Formula & Case & Method & Remark & Result \\
\hline
clean (100) surface of TiN & Hf atom (bonded to 3 N and 5 C, and to N of the surface) of intact adsorbed HfCp(NMe2)3, at a coverage of 0.86/nm² & RPBE ΔSCF on r2SCAN+rVV10 geometries & its lab check passed, but had no case like this; its calibration, in a metal, may not carry over; less sure for a transition metal in a compound & E$_B$(Hf 4f7/2) (E$_F$ = 0, calibrated to one experimental line) 16.30 eV \\
Mo-site W in free-standing 2H-MoTe$_2$ single layer & - & rev-vdW-DF2 & not checked against measurements & charge-neutral formation energy with respect to bcc tungsten and bcc molybdenum 0.58 eV \\
aqueous-phase scission of the Si-O linkage by H$_3$PO$_4$ in the Si(CH$_3$)(OH)$_2$-OH cluster representing a low-κ SiCOH dielectric & 3 additional explicit water molecules, 1 M etchant, associative mechanism & r2SCAN-D4/SMD//B3LYP-D4 & this method missed its lab check & effective activation Gibbs energy at 25 °C (maximum rise above the lowest preceding minimum, reactants included) 65.5 kJ/mol; log10 of the Eyring rate constant per bond (s⁻¹) at 25 °C and 1 M etchant 1.3 \\
low-density non-crystalline InGaZnO$_4$ (mass density 5.53 g/cm³) & In atom (with a share of the trapped electrons; neighbours O at 2.06, 2.15 and 2.49 Å; nearest metal Zn at 2.56 Å; 1.89 Å from the defect) at an O vacancy holding one H (charge -1; as H on metal; the missing O was bonded to 1 In and 2 Zn; nearest metals Zn at 1.2 Å, In at 1.9 Å, Zn at 2.1 Å, Ga at 3.1 Å and Zn at 3.7 Å) & LAK on r2SCAN geometries & such values missed their lab check, which had only other elements; a learned potential made the glass; metals trap two of the electrons, and in HSE06 such forms are almost never as stable as charge +1; includes a lasting rearrangement of the glass; the sign means little, as η is near 1 & ¹¹⁵In quadrupolar coupling constant C_Q -509 MHz; electric-field-gradient (EFG) asymmetry η 0.96 \\
SiH$_2$(NCO)⁻ + H dissociation channel of electron attachment to an isolated SiH$_3$(NCO) molecule & - & r2SCAN-D4//ωB97X-D3(BJ) & not checked against measurements & thermochemical threshold at 0 K 2.00 eV \\
fluorine substituting for oxygen in amorphous indium gallium zinc oxide (In:Ga:Zn = 1:1:4) & former O site (originally 3 × Zn at 1.87/1.92/1.93 Å, 1 × In at 2.24 Å), E$_F$ at CB edge, vs. 1/2 F$_2$ and 1/2 O$_2$ & r²SCAN & a learned potential made the glass; not checked against measurements; one site in one model; in a larger cell the conduction band may take its electrons & E$_f$ (q = -1) 0.58 eV \\
gas-phase dissociative electron attachment e⁻ + WF5(OSiMe3) → WF5 + OSiMe3⁻ & - & B2GP-PLYP-D3(BJ)//ωB97X-D3(BJ) & not checked against measurements & thermochemical threshold at 0 K 1.98 eV \\
reaction Ti(CH3)2Cp2* → Ti(CH3)2(Cp)* + (Cp)* on Si-terminated C54-TiSi2(111) & - & RPBE//rev-vdW-DF2 & a much lower path may exist; DFT didn't follow the whole path; the reactant is unbound in this method, so this means little & transition-state energy relative to the adsorbed reactant 1.54 eV \\
GeCl$_2$(C$_2$H$_4$)(g) dissociating to GeCl$_2$(g) and C$_2$H$_4$(g) & - & CCSD(T)//ωB97X-D3(BJ) & not checked against measurements & bond cleavage energy at 0 K 0.22 eV \\
gas-phase dissociation SbH2(NMe2)⁻ → SbH(NMe2)⁻ + H & - & ωB97M-V//ωB97X-D3(BJ) & not checked against measurements; the ion is at best metastable & D(0 K) 1.26 eV \\
*CoH(PF$_3$)$_3$ → *Co(PF$_3$)$_3$ + *H on the Co/Si-terminated CoSi(100) facet & - & rev-vdW-DF2 & this method missed its lab check & transition-state energy relative to the adsorbed reactant 0.25 eV \\
amorphous Ga2O3 & reaction Ga-O + H2O → Ga-OH + H-O of one molecule with one Ga-O bond, at one 1.82 Å bond picked as typical, with the attacked Ga bonded to 4 O, and the leaving O to 3 Ga at angles of 119° and 133° to the bond & r2SCAN on r2SCAN+rVV10 geometries & not checked against measurements; a learned potential made the glass; other bonds change too; the search is unsure in glasses with a metal & reactant complex energy with respect to the isolated molecule and the empty glass -0.59 eV \\